First-principles data

| Formula | Symmetry | Method | Shear modulus (VRH average) [GPa] | Polycrystalline Young's modulus (Hill) [GPa] | Single-crystal elastic constant C11 [GPa] | Single-crystal elastic constant C12 [GPa] | Single-crystal elastic constant C13 [GPa] | Single-crystal elastic constant C33 [GPa] |
|---|---|---|---|---|---|---|---|---|
| GaAlBAs3 | P3m1 | PET-OMat-S (machine-learned potential) | 45.58 | 113.8 | 132.8 | 42.14 | 39.42 | 175.2 |